{"formula": "GaIn2Sb3", "sg": "#156", "case": "Pb at the In position (site 1 of 2), 1 of 8 replaced", "xc": "r2SCAN", "remark": "doubtful: it includes the strain energy of another functional's geometry", "substitution energy [eV]": 1.08}